lanthanum cobalt vanadium oxide (La2CoVO6) (P4/mmm) by PET-OMat-S (machine-learned potential) → lowest zone-center optical phonon frequency (negative if imaginary) -36.20 cm⁻¹
MgZnAl4O8 (Cm) by SevenNet-l3i5 (machine-learned potential) → lowest zone-center optical phonon frequency (negative if imaginary) 116.2 cm⁻¹
lead zirconate titanate 50/50 (Pmm2) by SevenNet-l3i5+D3(BJ) (machine-learned potential) → lowest zone-center optical phonon frequency (negative if imaginary) -48.13 cm⁻¹
rock-salt TiN (Fm-3m), +1% uniaxial strain along [110] by GFN1-xTB (tight binding) → lowest zone-center optical phonon frequency (negative if imaginary) 279.6 cm⁻¹
yttrium scandium indium nitride (YScInN3) (P3m1) by DFT (PBEsol) → lowest zone-center optical phonon frequency (negative if imaginary) 67.61 cm⁻¹, relative permittivity εr (electronic contribution, averaged over directions) 9.525, n∞ (orientational average) 3.086
tetragonal platinum monosulfide, +0.5% biaxial strain in the (100) plane by GFN1-xTB (tight binding) → lowest zone-center optical phonon frequency (negative if imaginary) 75.66 cm⁻¹
intermetallic Ag2AuIn (Fm-3m) by PET-OMat-S (machine-learned potential) → lowest zone-center optical phonon frequency (negative if imaginary) 83.36 cm⁻¹
ordered HgS0.5Se0.5 (P-4m2), on the lattice of Cd2SSe by PET-MAD-S 1.6 (machine-learned potential) → lowest zone-center optical phonon frequency (negative if imaginary) 22.79 cm⁻¹